DFT results

We ran LAK on r²SCAN geometries on an In atom (bonded to 5 O; to 6 O without the defect; 2.35 Å from the defect) at an O vacancy (charge +2; the missing O was bonded to 2 In and 1 Ga; nearest metals In at 2.4 Å, Ga at 2.5 Å, In at 2.6 Å, Ga at 3.2 Å and In at 3.4 Å) in a-InGaZnO4 at a low density of 5.24 g/cm³ (remark: such values missed their lab check, which had only other elements; a learned potential made the glass) and found that its ¹¹⁵In C_Q is 91 MHz.